DFT results

Crystal  Theory  Remark  Energy barrier of the proposed pathway from the isolated adsorbed reactants [eV]
the reaction N2H4* + Br* → NH2NH* + HBr* on Mo/N-terminated β-Mo2N(001)  rev-vdW-DF2  this method missed its lab check; a lower minimum lies just before the saddle; no saddle, and the path may rise further  1.82